First-principles data

Si dangling bond bonded to two C atoms and one N atom near the interface between nitrided SiO2 and 4H-SiC(11-20), 0.6 Å into the 4H-SiC from interface 1, total charge +1, reaction: among the atoms of Si-H, a step that forms C-H
functional: DFT-HSE06
remark: one path at one site in one model; a more direct path may be much lower; this method missed its lab check
energy of the transition state relative to the neutral passivated site alone and a hole at the valence edge of 4H-SiC: 2.15 eV